non-crystalline Si3N4 with 4.3 surface NH2 and 4.3 surface NH per square nanometer, reaction BuSH → SBu* + H* (by S-H scission, opening one of the surface's Si-N bonds; BuSH = butanethiol), 1.16 nm² slab cell, gas phase at 10 Pa by transition-state theory on optB88-vdW//r2SCAN+rVV10 (remark: r2SCAN+rVV10 missed its lab check on sticking probabilities; its edge-sharing tetrahedra may be unusually reactive; one patch of a glass that a learned potential made; the product can fall back, so it assumes a further step that takes 1 s; the slab has a lower form; with estimated vibrations) -> lg(r_net / s⁻¹) per site, competing pathways excluded, T = 150 °C -5.4, lg(r_net / s⁻¹) per site, competing pathways excluded, T = 250 °C -7.1, lg(r_net / s⁻¹) per site, competing pathways excluded, T = 350 °C -8.2, lg(r_net / s⁻¹) per site, competing pathways excluded, T = 450 °C -9.1
bare TiN(100), reaction SiMe(NMe2)3 → C7H20N3Si* + H* (by C-H scission, with the H going to the surface's N; SiMe(NMe2)3 = tris(dimethylamino)(methyl)silane), 1.16 nm² cell, gas at 10 Pa by transition-state theory on optB88-vdW//r2SCAN+rVV10 (remark: r2SCAN+rVV10 missed its lab check on sticking probabilities; the product can fall back, so it assumes a further step that takes 1 s; with estimated vibrations) -> lg(r_net / s⁻¹) per site, competing pathways excluded, T = 150 °C -15.8, lg(r_net / s⁻¹) per site, competing pathways excluded, T = 250 °C -16.3, lg(r_net / s⁻¹) per site, competing pathways excluded, T = 350 °C -16.6, lg(r_net / s⁻¹) per site, competing pathways excluded, T = 450 °C -16.9
methylated amorphous SiO2 (a model of SiOCH), with 2.8 Si-CH3 and 1.4 OH per nm², reaction O-H* + Ru(EtCp)2 → O-Ru(EtCp)* + EtCpH (Ru(EtCp)2 = bis(ethylcyclopentadienyl)ruthenium) at a full inhibitor layer of butanoic acid (bound by nPrCOOH + OH* → C4H7O2* + H2O; 0.7 per nm²), 1.45 nm² cell, gas at 10 Pa by transition-state theory on ωB97M-V//r2SCAN+rVV10 (remark: not checked against measurements; one patch of a glass that a learned potential made; the slab may have a lower form; with estimated vibrations) -> lg(r_net / s⁻¹) per site, competing pathways excluded, T = 150 °C -25.7, lg(r_net / s⁻¹) per site, competing pathways excluded, T = 250 °C -20.2, lg(r_net / s⁻¹) per site, competing pathways excluded, T = 350 °C -16.9
amorphous TiO2 with 4.1 OH per nm², reaction O-H* + MoO2Cl2 → O-MoO2Cl* + HCl at a full inhibitor layer of trimethoxy(propyl)silane (bound by Si(nPr)(OMe)3 + H* → SiC5H13O2* + CH4O; 2.0 per nm²), less one molecule per cell,, 1.46 nm² cell, gas at 10 Pa by transition-state theory on HSE06-D3(BJ)//r2SCAN+rVV10 (remark: not checked against measurements; one patch of a glass that a learned potential made; with estimated vibrations) -> lg(r_net / s⁻¹) per site, competing pathways excluded, T = 250 °C 2.0, lg(r_net / s⁻¹) per site, competing pathways excluded, T = 400 °C 2.1, lg(r_net / s⁻¹) per site, competing pathways excluded, T = 550 °C 1.6
bare (0001) face of ruthenium, reaction Ru(EtCp)2 → C14H17Ru* + H* (by C-H scission; Ru(EtCp)2 = bis(ethylcyclopentadienyl)ruthenium) at a full inhibitor layer of N,N-dimethylaniline (bound by PhNMe2 → C8H10N* + ½ H2; 1.9 per nm²), 1.57 nm² slab cell, gas phase at 10 Pa by transition-state theory on r2SCAN+rVV10 (remark: not checked against measurements; assumes that the H is carried off; with estimated vibrations) -> lg(r_net / s⁻¹) per site, competing pathways excluded, T = 150 °C -7.1, lg(r_net / s⁻¹) per site, competing pathways excluded, T = 250 °C -6.1, lg(r_net / s⁻¹) per site, competing pathways excluded, T = 350 °C -5.3
a-Si2N2O with NH2, OH and NH surface densities of 1.7, 3.4 and 3.4 nm⁻², reaction O-H* + MoF6 → O-MoF5* + HF, 1.18 nm² slab cell, gas phase at 10 Pa by transition-state theory on rev-vdW-DF2//r2SCAN+rVV10 (remark: this method missed its lab check on sticking probabilities; includes a surface proton's move; its edge-sharing tetrahedra may be unusually reactive; one patch of a glass that a learned potential made; the slab has a lower form) -> lg(r_net / s⁻¹) per site, competing pathways excluded, T = 150 °C 1.5, lg(r_net / s⁻¹) per site, competing pathways excluded, T = 250 °C 0.9, lg(r_net / s⁻¹) per site, competing pathways excluded, T = 350 °C 0.6, lg(r_net / s⁻¹) per site, competing pathways excluded, T = 450 °C 0.3
amorphous Al2O3 with 7.2 OH/nm², reaction C2H5S* + H2 → EtSH + H* at a full inhibitor layer of ethanethiol (bound by EtSH + OH* → C2H5S* + H2O; 4.5 per nm²), 1.11 nm² slab cell, gas phase at 10 Pa by transition-state theory on rev-vdW-DF2//r2SCAN+rVV10 (remark: r2SCAN+rVV10 missed its lab check on layers' densities and losses; an approximate top, which may be no true saddle; one patch of a glass that a learned potential made; the slab has a lower form) -> lg(r_net / s⁻¹) per site, competing pathways excluded, T = 150 °C -15.2, lg(r_net / s⁻¹) per site, competing pathways excluded, T = 250 °C -11.8, lg(r_net / s⁻¹) per site, competing pathways excluded, T = 350 °C -9.6, lg(r_net / s⁻¹) per site, competing pathways excluded, T = 450 °C -8.0
bare (111) face of copper, reaction SiH2(NEt2)2 → SiH(NEt2)2* + H* (SiH2(NEt2)2 = bis(diethylamino)silane), 1.48 nm² slab cell, gas phase at 10 Pa by transition-state theory on rev-vdW-DF2//r2SCAN+rVV10 (remark: this method missed its lab check on sticking probabilities; assumes that the H is carried off) -> lg(r_net / s⁻¹) per site, competing pathways excluded, T = 150 °C 4.3, lg(r_net / s⁻¹) per site, competing pathways excluded, T = 250 °C 4.2, lg(r_net / s⁻¹) per site, competing pathways excluded, T = 350 °C 4.2, lg(r_net / s⁻¹) per site, competing pathways excluded, T = 450 °C 4.1
amorphous HfO2 with 6.7 OH/nm², reaction O-H* + Hf(NMe2)4 → O-Hf(NMe2)3* + HNMe2 (Hf(NMe2)4 = tetrakis(dimethylamido)hafnium) at a full inhibitor layer of methanethiol (bound by MeSH + OH* → CH3S* + H2O; 3.3 per nm²), 1.19 nm² slab cell, gas phase at 10 Pa by transition-state theory on optB88-vdW//r2SCAN+rVV10 (remark: not checked against measurements; from a constrained structure, not a true saddle; one patch of a glass that a learned potential made; with estimated vibrations) -> lg(r_net / s⁻¹) per site, competing pathways excluded, T = 150 °C 4.1, lg(r_net / s⁻¹) per site, competing pathways excluded, T = 250 °C 4.1, lg(r_net / s⁻¹) per site, competing pathways excluded, T = 350 °C 4.0
hydroxylated m-ZrO2(-111) with 4.5 bridging OH/nm², reaction [C4H9S]* + Hf(NMe2)4 → NMe2* + [C4H9S]Hf(NMe2)3 (Hf(NMe2)4 = tetrakis(dimethylamido)hafnium) at a full inhibitor layer of butanethiol (bound by BuSH + OH* → C4H9S* + H2O; 3.0 per nm²), less one molecule per cell,, 1.33 nm² slab cell, gas phase at 10 Pa by transition-state theory on r2SCAN+rVV10 (remark: not checked against measurements; no saddle was found; the adsorbed product is only the whole precursor, with a bridging ligand; the products lie above the transition state; with estimated vibrations) -> lg(r_net / s⁻¹) per site, competing pathways excluded, T = 150 °C -4.9, lg(r_net / s⁻¹) per site, competing pathways excluded, T = 250 °C -3.4, lg(r_net / s⁻¹) per site, competing pathways excluded, T = 350 °C -2.3
Cu2O(100) with 5.6 bridging OH per 100 Å² (model for the native oxide on copper), reaction O-H* + MoCl5 → O-MoCl4* + HCl at a full inhibitor layer of acetylacetone (enol) (bound by Hacac + OH* → C5H7O2* + H2O; 2.8 per nm²), less one molecule per cell,, 1.43 nm² slab cell, gas phase at 10 Pa by transition-state theory on HSE06-D3(BJ)//r2SCAN+rVV10 (remark: not checked against measurements; an unconfirmed saddle; its electronic state is in doubt; with estimated vibrations) -> lg(r_net / s⁻¹) per site, competing pathways excluded, T = 250 °C 1.9, lg(r_net / s⁻¹) per site, competing pathways excluded, T = 400 °C 3.9, lg(r_net / s⁻¹) per site, competing pathways excluded, T = 550 °C 4.0
amorphous MoO3 slab with a surface OH density of 4.1 per nm², modeling the native oxide on molybdenum, reaction Mo(CO)6 → Mo(CO)5* + CO, 1.46 nm² slab cell, gas phase at 10 Pa by transition-state theory on optB88-vdW//r2SCAN+rVV10 (remark: r2SCAN+rVV10 missed its lab check on sticking probabilities; from a constrained structure, not a true saddle; one patch of a glass that a learned potential made; with estimated vibrations) -> lg(r_net / s⁻¹) per site, competing pathways excluded, T = 150 °C -6.7, lg(r_net / s⁻¹) per site, competing pathways excluded, T = 250 °C -5.5, lg(r_net / s⁻¹) per site, competing pathways excluded, T = 350 °C -4.6, lg(r_net / s⁻¹) per site, competing pathways excluded, T = 450 °C -4.0
bare (0001) face of cobalt, reaction C2H3O2* → C2H3O* + O* at a full inhibitor layer of acetic acid (bound by AcOH → C2H3O2* + ½ H2; 6.8 per nm²), simulation cell cross-section 1.47 nm² by transition-state theory on rev-vdW-DF2//r2SCAN+rVV10 (remark: r2SCAN+rVV10 missed its lab check on layers' densities and losses; faster ways of decomposing weren't searched; other bonds change too; the product can fall back, so it assumes a further step that takes 1 s; the products may lie far above their lowest places) -> lg(r_net / s⁻¹) per site, competing pathways excluded, T = 150 °C -11.7, lg(r_net / s⁻¹) per site, competing pathways excluded, T = 250 °C -9.5, lg(r_net / s⁻¹) per site, competing pathways excluded, T = 350 °C -7.9, lg(r_net / s⁻¹) per site, competing pathways excluded, T = 450 °C -6.8
amorphous Ta2O5 with 4.7 OH/nm², reaction [C2H5O]* + Ru(tmm)(CO)3 → [C2H5O]Ru(tmm)(CO)2* + CO (Ru(tmm)(CO)3 = tricarbonyl(trimethylenemethane)ruthenium) at a full inhibitor layer of ethanol (bound by EtOH + OH* → C2H5O* + H2O; 4.7 per nm²), less one molecule per cell,, 1.27 nm² slab cell, gas phase at 10 Pa by transition-state theory on HSE06-D3(BJ)//r2SCAN+rVV10 (remark: not checked against measurements; an unconfirmed saddle; one patch of a glass that a learned potential made; the slab has a lower form; with estimated vibrations) -> lg(r_net / s⁻¹) per site, competing pathways excluded, T = 150 °C -16.6, lg(r_net / s⁻¹) per site, competing pathways excluded, T = 250 °C -13.7, lg(r_net / s⁻¹) per site, competing pathways excluded, T = 350 °C -11.7
amorphous WO3 with 4.1 OH per nm² (a model of tungsten's native oxide), reaction O-[C4H13NSi]* + HfCl4 → O-HfCl3* + [C4H13NSi]Cl at a full inhibitor layer of bis(dimethylamino)dimethylsilane (bound by SiMe2(NMe2)2 + 2 H* → SiC4H13N* + C2H7N; 2.0 per nm²), less one molecule per cell,, 1.46 nm² cell, gas at 10 Pa by transition-state theory on optB88-vdW//r2SCAN+rVV10 (remark: not checked against measurements; an upper limit; assumes that the by-product leaves freely; one patch of a glass that a learned potential made; the final products' energy is unknown; the product isn't quite the equation's; with estimated vibrations) -> lg(r_net / s⁻¹) per site, competing pathways excluded, T = 150 °C -26.2, lg(r_net / s⁻¹) per site, competing pathways excluded, T = 250 °C -18.7, lg(r_net / s⁻¹) per site, competing pathways excluded, T = 350 °C -13.6
bare (110) face of molybdenum, reaction MoF6 → MoF4* + F* + F*, 1.12 nm² slab cell, gas phase at 10 Pa by transition-state theory on r2SCAN+rVV10 (remark: this method missed its lab check on sticking probabilities; an upper limit; no saddle was found) -> lg(r_net / s⁻¹) per site, competing pathways excluded, T = 150 °C 4.2, lg(r_net / s⁻¹) per site, competing pathways excluded, T = 250 °C 4.2, lg(r_net / s⁻¹) per site, competing pathways excluded, T = 350 °C 4.2, lg(r_net / s⁻¹) per site, competing pathways excluded, T = 450 °C 4.1